- Ge2SSe3Sn2, 2D slab: rev-vdW-DF2 mixing enthalpy ΔH_mix with respect to SnGeSe2 and SnGeS2 in the same 2D structure -3.706 meV per atom